KMgPuCl<sub>6</sub> in #163 | r2SCAN+U | electrons per atom (filled shells, K 3p): 6.0 | band centre from the valence band top (filled shells, K 3p): -12.69 eV | electrons per atom (filled shells, Pu 6d): 1.7 | electrons per atom (filled shells, Pu 5f): 5.2 | band centre from the valence band top (filled shells, Pu 5f): -0.56 eV | electrons per atom (filled shells, Cl 3p): 5.6
Cu5ZnAl4 in P4/mmm | DFT-r2SCAN | electrons per atom (filled shells, Cu 3d): 9.7 | band centre from the Fermi level (filled shells, Cu 3d): -4.45 eV | electrons per atom (filled shells, Zn 3d): 10 | band centre from the Fermi level (filled shells, Zn 3d): -8.10 eV | electrons per atom (filled shells, Al 3p): 2.6 | band centre from the Fermi level (filled shells, Al 3p): -4.90 eV
Ba2AmMoO6 in C2/m | r2SCAN+U | electrons per atom (filled shells, Mo 4d): 3.5 | band centre from the Fermi level (filled shells, Mo 4d): -5.03 eV | electrons per atom (filled shells, O 2p): 4.9 | band centre from the Fermi level (filled shells, O 2p): -4.02 eV
K<sub>2</sub>Y<sub>2</sub>Sb<sub>2</sub>S<sub>9</sub> in #32 | DFT-r2SCAN | electrons per atom (filled shells, K 3p): 6.0 | band centre from the valence band top (filled shells, K 3p): -13.47 eV | electrons per atom (filled shells, Y 4d): 1.8 | electrons per atom (filled shells, Sb 5s): 1.8 | band centre from the valence band top (filled shells, Sb 5s): -8.27 eV | electrons per atom (filled shells, Sb 5p): 2.4
Mg<sub>2</sub>Pd<sub>4</sub>Sn<sub>3</sub> in #12 | DFT-r2SCAN | electrons per atom (filled shells, Pd 4d): 9.5 | band centre from the Fermi level (filled shells, Pd 4d): -3.55 eV | electrons per atom (filled shells, Sn 5s): 1.4 | band centre from the Fermi level (filled shells, Sn 5s): -8.01 eV | electrons per atom (filled shells, Sn 5p): 3.0 | band centre from the Fermi level (filled shells, Sn 5p): -3.58 eV
La<sub>12</sub>Zn<sub>5</sub>Sn in #71 | DFT-r2SCAN | electrons per atom (filled shells, La 5d): 2.4 | band centre from the Fermi level (filled shells, La 5d): -1.12 eV | electrons per atom (filled shells, La 4f): 0.1 | band centre from the Fermi level (filled shells, La 4f): -0.77 eV | electrons per atom (filled shells, Zn 3d): 9.9 | band centre from the Fermi level (filled shells, Zn 3d): -7.18 eV
C<sub>2</sub>H<sub>8</sub>BiGeNS<sub>4</sub> in #4 | r2SCAN+rVV10 | electrons per atom (filled shells, Bi 6p): 1.9 | band centre from the valence band top (filled shells, Bi 6p): -2.94 eV | electrons per atom (filled shells, Ge 4s): 1.2 | band centre from the valence band top (filled shells, Ge 4s): -9.72 eV | electrons per atom (filled shells, Ge 4p): 1.9 | band centre from the valence band top (filled shells, Ge 4p): -5.11 eV
Ca5MgAg6 in Immm | DFT-r2SCAN | electrons per atom (filled shells, Ag 4d): 9.9 | band centre from the Fermi level (filled shells, Ag 4d): -5.08 eV
Na<sub>14</sub>Cd<sub>2</sub>O<sub>9</sub> in #147 | DFT-r2SCAN | electrons per atom (filled shells, Cd 4d): 10 | band centre from the valence band top (filled shells, Cd 4d): -6.43 eV | electrons per atom (filled shells, O 2p): 5.4 | band centre from the valence band top (filled shells, O 2p): -0.72 eV
FeRh<sub>4</sub>Ge<sub>2</sub> in #166 | DFT-r2SCAN | electrons per atom (filled shells, Fe 3d): 6.4 | band centre from the Fermi level (filled shells, Fe 3d): -3.97 eV | electrons per atom (filled shells, Rh 4d): 8.4 | band centre from the Fermi level (filled shells, Rh 4d): -2.78 eV | electrons per atom (filled shells, Ge 4s): 1.4 | band centre from the Fermi level (filled shells, Ge 4s): -9.71 eV
C12H17NO3 in P-1 | r2SCAN+rVV10 | electrons per atom (filled shells, N 2p): 3.2 | band centre from the valence band top (filled shells, N 2p): -4.59 eV
HfAuAl in P-62m | DFT-r2SCAN | electrons per atom (filled shells, Hf 5d): 3.0 | band centre from the Fermi level (filled shells, Hf 5d): -2.92 eV | electrons per atom (filled shells, Au 5d): 9.4 | band centre from the Fermi level (filled shells, Au 5d): -6.41 eV | electrons per atom (filled shells, Al 3p): 2.6 | band centre from the Fermi level (filled shells, Al 3p): -3.95 eV
MgCoIn<sub>4</sub> in #140 | DFT-r2SCAN | electrons per atom (filled shells, Co 3d): 7.9 | band centre from the Fermi level (filled shells, Co 3d): -1.64 eV | electrons per atom (filled shells, In 5s): 1.2 | band centre from the Fermi level (filled shells, In 5s): -5.22 eV | electrons per atom (filled shells, In 5p): 2.2 | band centre from the Fermi level (filled shells, In 5p): -3.21 eV
Pt<sub>3</sub>Bi<sub>5</sub>Te in #10 | r2SCAN+rVV10 | electrons per atom (filled shells, Pt 5d): 9.0 | band centre from the Fermi level (filled shells, Pt 5d): -3.77 eV | electrons per atom (filled shells, Bi 6s): 1.8 | band centre from the Fermi level (filled shells, Bi 6s): -11.19 eV | electrons per atom (filled shells, Bi 6p): 3.1 | band centre from the Fermi level (filled shells, Bi 6p): -3.29 eV
Ba2CaUO6 in C2/m | DFT-r2SCAN | electrons per atom (filled shells, Ba 5p): 5.9 | band centre from the valence band top (filled shells, Ba 5p): -10.78 eV | electrons per atom (filled shells, U 6d): 1.8 | band centre from the valence band top (filled shells, U 6d): -2.78 eV | electrons per atom (filled shells, U 5f): 2.5 | band centre from the valence band top (filled shells, U 5f): -1.63 eV
Cr<sub>2</sub>TiO<sub>8</sub> in #15 | r2SCAN+rVV10 | electrons per atom (filled shells, Cr 3d): 3.8 | band centre from the valence band top (filled shells, Cr 3d): -3.52 eV | electrons per atom (filled shells, Ti 3d): 2.0 | band centre from the valence band top (filled shells, Ti 3d): -2.85 eV | electrons per atom (filled shells, O 2p): 4.6 | band centre from the valence band top (filled shells, O 2p): -2.03 eV
La<sub>4</sub>SnGeTe<sub>2</sub> in #10 | r2SCAN+rVV10 | electrons per atom (filled shells, Sn 5p): 3.0 | band centre from the Fermi level (filled shells, Sn 5p): -0.80 eV | electrons per atom (filled shells, Ge 4s): 1.4 | band centre from the Fermi level (filled shells, Ge 4s): -7.13 eV | electrons per atom (filled shells, Ge 4p): 3.1 | band centre from the Fermi level (filled shells, Ge 4p): -0.84 eV
C<sub>7</sub>H<sub>13</sub>O<sub>8</sub>N in #1 | r2SCAN+rVV10 | electrons per atom (filled shells, N 2p): 3.7 | band centre from the valence band top (filled shells, N 2p): -6.69 eV
HfZnSi in #62 | DFT-r2SCAN | electrons per atom (filled shells, Hf 5d): 3.5 | band centre from the Fermi level (filled shells, Hf 5d): -2.87 eV | electrons per atom (filled shells, Zn 3d): 9.9 | band centre from the Fermi level (filled shells, Zn 3d): -8.38 eV | electrons per atom (filled shells, Si 3p): 3.4 | band centre from the Fermi level (filled shells, Si 3p): -4.19 eV
CoPd<sub>3</sub>Te<sub>8</sub> in #12 | r2SCAN+rVV10 | electrons per atom (filled shells, Te 5p): 4.1 | band centre from the Fermi level (filled shells, Te 5p): -3.47 eV
Fe<sub>2</sub>Pt in #71 | DFT-r2SCAN | electrons per atom (filled shells, Fe 3d): 6.6 | band centre from the Fermi level (filled shells, Fe 3d): -3.14 eV | electrons per atom (filled shells, Pt 5d): 9.0 | band centre from the Fermi level (filled shells, Pt 5d): -3.98 eV
Cs<sub>3</sub>Au<sub>2</sub>Br in #123 | DFT-r2SCAN | electrons per atom (filled shells, Cs 5p): 6.0 | band centre from the valence band top (filled shells, Cs 5p): -8.39 eV | electrons per atom (filled shells, Au 5d): 10 | band centre from the valence band top (filled shells, Au 5d): -1.90 eV | electrons per atom (filled shells, Br 4p): 5.8 | band centre from the valence band top (filled shells, Br 4p): -2.25 eV
LaYCrN<sub>4</sub> in #11 | DFT-r2SCAN | electrons per atom (filled shells, Cr 3d): 4.1 | band centre from the valence band top (filled shells, Cr 3d): -3.45 eV | electrons per atom (filled shells, N 2p): 3.9 | band centre from the valence band top (filled shells, N 2p): -2.21 eV
MgGa<sub>2</sub>VO<sub>6</sub> in #1 | r2SCAN+U | electrons per atom (filled shells, O 2p): 5.0 | band centre from the valence band top (filled shells, O 2p): -3.52 eV
RaHg<sub>2</sub>F<sub>8</sub> in #97 | DFT-r2SCAN | electrons per atom (filled shells, Hg 5d): 9.5 | band centre from the valence band top (filled shells, Hg 5d): -5.17 eV | electrons per atom (filled shells, F 2p): 5.6 | band centre from the valence band top (filled shells, F 2p): -2.27 eV
Mg<sub>3</sub>Pt<sub>4</sub>B<sub>3</sub> in #220 | DFT-r2SCAN | electrons per atom (filled shells, Pt 5d): 9.0 | band centre from the Fermi level (filled shells, Pt 5d): -4.41 eV | electrons per atom (filled shells, B 2p): 2.9 | band centre from the Fermi level (filled shells, B 2p): -4.72 eV
Mn<sub>3</sub>Pt<sub>4</sub>Ga in #139 | DFT-r2SCAN | electrons per atom (filled shells, Ga 4p): 2.5 | band centre from the Fermi level (filled shells, Ga 4p): -4.68 eV
AgMg2SnSe4 in I-42m | r2SCAN+rVV10 | electrons per atom (filled shells, Ag 4d): 9.8 | band centre from the Fermi level (filled shells, Ag 4d): -4.10 eV | electrons per atom (filled shells, Sn 5s): 1.6 | band centre from the Fermi level (filled shells, Sn 5s): -7.11 eV | electrons per atom (filled shells, Sn 5p): 1.8 | electrons per atom (filled shells, Se 4p): 5.0
La<sub>2</sub>(C<sub>4</sub>O<sub>4</sub>)(SO<sub>4</sub>)<sub>2</sub>·4H<sub>2</sub>O in #14 | r2SCAN+rVV10 | electrons per atom (filled shells, C 2p): 2.2 | band centre from the valence band top (filled shells, C 2p): -6.11 eV | electrons per atom (filled shells, S 3p): 1.2 | band centre from the valence band top (filled shells, S 3p): -7.19 eV | electrons per atom (filled shells, O 2p): 4.8 | band centre from the valence band top (filled shells, O 2p): -4.18 eV
C<sub>5</sub>H<sub>9</sub>NOS in #14 | r2SCAN+rVV10 | electrons per atom (filled shells, C 2p): 2.7 | band centre from the valence band top (filled shells, C 2p): -4.82 eV | electrons per atom (filled shells, H 1s): 0.6 | band centre from the valence band top (filled shells, H 1s): -4.83 eV | electrons per atom (filled shells, O 2p): 4.2 | band centre from the valence band top (filled shells, O 2p): -4.77 eV
ZnTeO4 in Pnc2 | DFT-r2SCAN | electrons per atom (filled shells, O 2p): 5.1 | band centre from the valence band top (filled shells, O 2p): -3.14 eV
C<sub>8</sub>H<sub>4</sub>BrNO<sub>3</sub> in #33 | r2SCAN+rVV10 | electrons per atom (filled shells, N 2p): 3.7 | band centre from the valence band top (filled shells, N 2p): -6.33 eV | electrons per atom (filled shells, Br 4p): 5.0 | band centre from the valence band top (filled shells, Br 4p): -2.20 eV